First-principles data

| Compound | Space group | Case | Method | Remark | Result |
|---|---|---|---|---|---|
| bare Ti(0001) | - | ordered monolayer of the amine C12H27N (R-NH2 → RNH2*, R = dodecyl), 5.39 molecules per nm², 2 per cell | r2SCAN+rVV10 on rev-vdW-DF2 geometries | not checked against measurements; r2SCAN+rVV10's magnetism here may be an artefact; without spin, though the layer may be magnetic | ΔE_rxn per molecule (vs uncoated surface + gas, negative if favourable) -2.01 eV |
| amorphous GaZnO_x (Ga/Zn = 5/1) | - | Zn atom (bonded to 4 O; 2.87 Å from the defect) at interstitial H (charge +1; as a hydroxyl; nearest metals Ga at 2.4 Å, Ga at 2.4 Å, Ga at 2.8 Å, Zn at 2.9 Å and Ga at 3.0 Å) | LAK on r2SCAN geometries | such values missed their lab check; a learned potential made the glass; the sign means little, as η is near 1 | C_Q(⁶⁷Zn) 16.6 MHz |
| HF2⁻-induced splitting of Sc(OH)2(H2O)-OSc(OH)2(H2O) (Sc2O3 model cluster) at its Sc–O bond under aqueous conditions | - | 3 additional explicit waters, etchant concentration 1 mol/L, via initial coordination of the entering group to the metal | ωB97M-V/SMD//B3LYP-D4 | this method missed its lab check; includes the metal's uptake of water; the metal may hold too few waters; forms with a further bridge, which can be much lower, were left out | relative free energy of the product complex (PC) at 25 °C, with the sum of the isolated reactants set to zero -122.7 kJ mol⁻¹ |
| gas-phase reaction Ta(CH3O)5 + HCl → Ta(CH3O)4Cl + CH3OH | - | - | transition-state theory with Eckart tunneling on PW6B95-D3(BJ)//ωB97X-D3(BJ) | the same calculation in ωB97M-V missed its lab check on rates; overstated, as the saddle lies below the reactants | log₁₀ of the rate coefficient in cm³ molecule⁻¹ s⁻¹ at 100 °C in the high-pressure limit -10.9; log₁₀ of the rate coefficient in cm³ molecule⁻¹ s⁻¹ at 200 °C in the high-pressure limit -11.5; log₁₀ of the rate coefficient in cm³ molecule⁻¹ s⁻¹ at 300 °C in the high-pressure limit -11.8; log₁₀ of the rate coefficient in cm³ molecule⁻¹ s⁻¹ at 400 °C in the high-pressure limit -12.1 |
| single Sc atom on suspended single-layer 1T-TiS2 with one V_S in the top face | - | - | RPBE on r2SCAN+rVV10 geometries | not checked against measurements; a trap on the path costs more to leave | crossing barrier from the upper face to the lower face, with the landed adatom as initial state 1.17 eV; energy barrier for penetration through the sheet from below, measured from the landing site 1.44 eV |
| gaseous V(O)Me2 | - | name: dimethyloxovanadium | binary-encounter-Bethe (BEB) theory on Hartree-Fock orbitals with an ωB97M-V threshold | not checked against measurements | ⟨σ_ion v⟩ for Maxwellian electrons at kT_e = 2 eV 2.2e-16 m³/s |
| metathesis reaction NbHCl4 + SiH4 → NbH2Cl3 + SiH3Cl in the gas phase | - | - | ωB97X-D3(BJ) | - | entropy of activation at 298 K and 1 bar (singlet pathway, from separated reactants) -146.9 J/(mol K); ΔZPE‡ (singlet, relative to separated reactants) 7.2 kJ mol⁻¹ |
| β-Ga2O3 | - | vanadium at the gallium position, defect of charge +2 on the octahedral gallium site, ignoring scattering by free electrons and holes, mean over crystal directions | PBEsol (partly with r2SCAN force constants) + T-matrix and Boltzmann transport | the same calculation in r2SCAN missed its lab check on dopants that give free carriers; the defect's scattering is probably a little low; the change in the bonds probably reaches beyond the atoms calculated | lattice thermal conductivity at 300 K for a defect concentration of 1 × 10¹⁷ cm⁻³ 17.0 W/(m·K); lattice thermal conductivity (LTC) with 1 × 10^18 defects/cm^3 at T = 300 K 16.9 W/(m·K); κ_L at 300 K with 1 × 10¹⁹ defects/cm³ 16.5 W/(m·K); κ_ph (T = 300 K, N_def = 1 × 10²⁰ cm⁻³) 13.6 W/(m·K); phonon thermal conductivity at 300 K and a defect density of 1 × 10²¹ cm⁻³ 7.46 W/(m·K) |
| first transition state in the aqueous cleavage of the Si-Ge bond of Si(OH)-Ge at a corner of a ten-atom cage cut from silicon and capped with H, as on a (111) face, with Si elsewhere (a cluster model of SiGe) by HF | - | 3 further explicit waters, etchant at 1 mol/L, associative path; at this point: Si-F forms and 2 H transfers | ωB97M-V/SMD//B3LYP-D4 | - | Wiberg index of the scissile Si–Ge bond to the leaving group 0.90; central Si atomic charge (IAO) 0.78 e; charge of the departing Ge atom in the intrinsic atomic orbital basis 0.01 e; bond order (Wiberg) of the nascent Si–F bond 0.29 |
| α-cristobalite SiO2(101) with 4.9 single silanols per nm² | - | Cl atom (bonded to Ta; Cl-Ta 2.35 Å; one of 4 alike) of intact adsorbed TaCl5, coverage 0.61 per nm² | PBEsol ΔSCF on r2SCAN+rVV10 geometries | not checked against measurements | core-level Cl 2p3/2 binding-energy shift relative to Cl bonded to Ta in gaseous TaCl5, a mean over 5 such atoms -1.24 eV |
| Ni48Al12N40 in amorphous form | - | melt-quenched, spin-polarised run started ferromagnetic | GGA-PBEsol | some light atoms bonded to each other; partly a metal with trapped N2 molecules; its elements have begun to separate, so it may depend on the cell's size; not fully relaxed; a learned potential made the glass | mass density 5.48 g cm⁻³ |
| amorphous GaZnO_x (Ga/Zn = 1/5) | - | O atom (neighbours Zn at 1.90 Å (which has 4 O), Zn at 1.92 Å (5 O), Zn at 1.96 Å (4 O); 2.74 Å from the defect) at an O vacancy holding two H (charge 0; as two H on metals; the missing O was bonded to 1 Ga and 3 Zn; nearest metals Ga at 1.6 Å, Zn at 2.1 Å, Zn at 2.2 Å, Zn at 3.0 Å and Zn at 3.5 Å) | r2SCAN meta-GGA | such values missed their lab check; a learned potential made the glass; includes a lasting rearrangement of the glass | ¹⁷O quadrupolar coupling constant C_Q -4.08 MHz; EFG asymmetry parameter η 0.62 |
| Nb | Im-3m | free-standing 1.17 nm thick (110) film, 5 atomic layers, with 6.4 O atoms/nm² adsorbed in an ordered layer on the top face | r2SCAN meta-GGA | this method missed its lab check on elements' work functions | average work function of the top and bottom surfaces 4.68 eV |
| surface decomposition of Al(CH3)3Cl* to Al(CH3)3* + Cl* on the Al termination of Ni2Al3(10-11) | - | - | RPBE//rev-vdW-DF2 | this method puts whole depositions too far uphill | ΔE of reaction with adsorbates at infinite separation -0.20 eV |
| amorphous InZnO_x (In/Zn = 5/1) | - | In atom (neighbours O at 2.06, 2.06, 2.17 and 2.17 Å; H at 1.87 Å; nearest metal Zn at 3.07 Å; 1.87 Å from the defect) at interstitial H (charge -1; as H on metal; nearest metals In at 1.9 Å, In at 2.0 Å, In at 2.8 Å, Zn at 3.0 Å and In at 3.2 Å) | r2SCAN meta-GGA | not checked against measurements; a learned potential made the glass; usually not the lowest form at this charge; includes a lasting rearrangement of the glass; without the cell's charged background, about 0.2 eV higher per unit of positive charge; with the core hole its sign may differ | initial-state In 1s core-level binding energy shift relative to the In average in the defect-free film -0.07 eV; initial-state In 1s core-level binding energy shift relative to the same atom in the defect-free structure 0.08 eV |
| Si2N2O | Cmc21 | Cr on Si's site, charge -1, spin 3/2, about C1 symmetry, nucleus: Si with 1 O at 1.64 Å and 3 N at 1.69 to 1.74 Å, 2.99 Å from the atom with the most spin | DD-PBE0 on HSE06 geometries | the isotropic part lacks core polarization | A_iso(²⁹Si) -8.37 MHz; axial spin-dipolar term b of the ²⁹Si A-tensor (A∥ = a_iso + 2b) -0.73 MHz |
| F-43m AlP host with cadmium incorporated at 3.12% of the aluminum lattice positions (7.6×10²⁰ cm⁻³) | - | periodic dopants in the neutral charge state, lattice vectors of the r2SCAN-relaxed undoped host, spin-orbit effects omitted | TASK on r2SCAN geometries | not checked against measurements | VBM shift upon doping, with host-core alignment 0.176 eV; remaining spectral weight at the top of the valence band 76 %; Cd contribution to the valence band maximum 6.6 %; CBM shift upon doping, with host-core alignment 0.063 eV; Bloch spectral weight of the CB edge 98 %; percentage contribution of cadmium to the conduction band minimum (CBM) 1.5 % |
| SiH2I2 adsorbed on Ni/Si-terminated NiSi(111) precovered with 1.9 dmap per nm² | - | 1.54 nm² cell, dmap: 1-dimethylamino-2-propoxide | rev-vdW-DF2 | this method missed its lab check on clean surfaces; the layer has a lower arrangement that the search missed | adsorbate binding energy (negative = attractive) -0.87 eV |
| 3C-SiC (F-43m) with Mg on 1.56% of the C sites (7.6×10²⁰ cm⁻³) | - | periodic array of neutral dopants, at the undoped r2SCAN lattice, site symmetry 3m, no spin-orbit coupling | HSE06 on r2SCAN geometries | not checked against measurements; another form is close in energy, and other methods may prefer it; other states lie between the host-like edges | computed doping-induced change in the separation of the host-like conduction and valence band edges 0.077 eV; computed eigenvalue gap between occupied and empty bands of the doped system on the k-mesh used 0.592 eV |
| tetragonal Ru2Al3 | I4/mmm | vacancy-mediated platinum diffusion, starting from Pt_Al + V_Al, lowest-energy pair with Pt moved to the Ru site | r2SCAN meta-GGA | not checked against measurements; an upper bound; activation energies built on it missed their lab check | barrier to migration parallel to the (001) plane 1.58 eV; upper bound on the barrier to 3D long-range migration, E_m 3.08 eV; maximum saddle-point energy of the dopant-moving jumps, with the lowest dopant–vacancy pair as zero 0.63 eV |
| alpha-Al2O3 | - | carbon-vacancy pair (CAl–VO), μ_tot(q = +3) = 0 μB, μ_tot(q = +2) = 1 μB, q = +2 in a metastable atomic configuration | DD-r2SCAN | it has rearranged away from the named sites; one charge is never the lowest (negative U); an unsure charge correction; such values missed their lab check | E_em for electron capture at q = +3 (vertical, if radiative) 3.28 eV; vertical photoionization energy for electron emission from charge state +2 6.90 eV; vertical emission energy for radiative hole capture at charge state +2 3.25 eV; Franck-Condon photoionization energy for hole release from charge +3 6.87 eV |
| amorphous 1:3:2 indium-gallium-zinc oxide | - | Zn atom (neighbours O at 1.91, 1.95, 1.97 and 2.12 Å; nearest metal Zn at 2.82 Å), no defects, quench #6 | LAK ΔSCF on r2SCAN geometries | not checked against measurements; a learned potential made the glass | Zn 2p core-level binding energy shift relative to the Zn average in the defect-free film 0.20 eV |
| hydroxylated HfO2(-111) of the monoclinic phase, with 2.3 terminal and 2.3 bridging OH groups per nm² | - | reaction O-H* + O-WF5* → (O)2WF4* + HF (later ligand exchange; following O-H* + WF6 → O-WF5* + HF; the grafted W is bonded to two O of the surface), computational cell spanning 1.31 nm^2 | RPBE//r2SCAN+rVV10 | r2SCAN+rVV10 missed its lab check on barriers | E_a 1.22 eV; E_a,rev (from adsorbed products) 0.16 eV; overall activation energy (maximum energy increase from any state to any later state, including desorption) 1.35 eV |
| Ca-doped wurtzite ZnO with Ca on 50% of cation sites | - | fully relaxed, single Zn24Ca24O48 SQS, single domain | HSE06 hybrid DFT | the same calculation in r2SCAN+rVV10 missed its lab check | d33,f piezo coefficient of a clamped thin film (c-axis direction) 29.56 pm/V |
| bare wurtzite ZnO(10-10) surface | - | surface Zn atom (bonded to 2 O, and to 2 F of the adsorbate; level with the adsorbate-free surface's top heavy atom) beside the adsorbed product of the step WF5* → WF4* + F* (earlier: WF6 dissociates at its bond to F), 0.75 nm⁻² coverage | r2SCAN ΔSCF on r2SCAN+rVV10 geometries | its lab check passed, but had no case like this; the product may have lower forms | ΔE_B(Zn 2p3/2) relative to the substrate line 0.88 eV; Zn 2p3/2 BE shift from the substrate line (initial-state part only) 0.42 eV; final-state contribution to the Zn 2p3/2 core-level shift relative to the substrate peak 0.46 eV |
| aqueous cleavage of the Si-Si bond of SiF3-SiH2CH3 (a cluster model of carbon-doped silicon) by F⁻ | - | associative pathway, 3 additional explicit waters, etchant concentration 1 mol/L | ωB97M-V/C-PCM//B3LYP-D4 | this method missed its lab check; no saddle was found, so a constrained structure stands in for it | free energy of the Si–F bond-forming transition state TS1 relative to the isolated reactants at 25 °C 35.8 kJ mol⁻¹ |
| amorphous GaZnO_x (Ga/Zn = 2/1) | - | Ga atom (neighbours O at 1.83, 1.83, 1.85 and 1.88 Å; nearest metal Ga at 2.88 Å; 1.93 Å from the defect) at an O vacancy (charge +2; the missing O was bonded to 2 Ga and 1 Zn; nearest metals Ga at 1.9 Å, Ga at 2.2 Å, Zn at 2.5 Å, Ga at 3.4 Å and Ga at 3.5 Å) | r2SCAN ΔSCF | not checked against measurements; a learned potential made the glass; without the cell's charged background, about 0.2 eV higher per unit of positive charge | Ga 2p core-level binding energy shift relative to the Ga average in the defect-free film 0.60 eV |
| HCOOH(ads) → HCOO(ads) + H(ads) on Rh(211) with 1.7 nm⁻² of preadsorbed hexafluoroacetylacetonate | - | 1.78 nm² cell, hfac: hexafluoroacetylacetonate | r2SCAN+rVV10//rev-vdW-DF2 | the same calculation in rev-vdW-DF2 missed its lab check on clean surfaces' barriers; the layer has a lower arrangement that the search missed; the search may have missed a lower arrangement of the layer; the slab's lower magnetic state isn't used | forward barrier E_a,fwd, referenced to the adsorbed reactant 0.53 eV; activation energy of the reverse reaction from the separately adsorbed products 1.28 eV |
| gas-phase oxidative addition of SiH2Cl2 to Pt(CH3)2(CO) to form PtH(SiHCl2)(CH3)2(CO) | - | - | ωB97X-D3(BJ) | the bond is only partly broken in the product | Hirshfeld atomic charge q(Pt) in the product 0.31 e |
| amorphous 3:2:1 indium-gallium-zinc oxide | - | O atom (bonded to 1 In, 1 Ga and 2 Zn at 1.90 to 2.11 Å), no defects, quench #6 | LAK on r2SCAN geometries | such values missed their lab check; a learned potential made the glass | ¹⁷O quadrupolar coupling constant C_Q 2.54 MHz |
| Hf(NEtMe)4 adsorbed on fluorinated rutile SnO2(110), with 4.7 terminal F and 4.7 bridging F per nm² | - | 0.58 intact molecules per nm² | r2SCAN+rVV10 | a lower structure may have been missed; at best metastable, as a reacted form is lower in r2SCAN+rVV10 | adsorbate charge state from Bader charge analysis (net charge, electron gain negative) 1.79 e; ΔE_vac on adsorption -3.67 eV; absolute Hirshfeld spin moment of the adsorbate 1.90 μB |
| amorphous SiO2 between Mo(110) electrodes with 1.8 more O per nm² | - | O atom (bonded to 2 Si at 1.65 Å with an angle of 123°; 2.9 Å from the defect's centre; 3.3 Å into the amorphous SiO2 from the electrode's outer plane) at C on O's site (1.4 Å outside the electrode's outer plane) in a stack | r2SCAN meta-GGA | one small model of the interface; the stack has a lower, rebuilt form | oxygen net charge from Bader partitioning of the ground-state density -1.68 e; number of electrons gained by the core-ionized atom in bands within ~1 eV of E_F -0.01 |